Calculated properties

Q: What does PBEsol give for Si: the Si(001) surface with 1 As, 1 P and 3 H added, structure ba3d0b?
A: The energy relative to the starting structure is 0.00 eV.